Calculated properties

| Compound | Symmetry | Theory | Formation energy from the elements [eV/atom] |
|---|---|---|---|
| NiFe5Cr | R3m | MACE-MPA-0 (machine-learned potential) | 0.11 |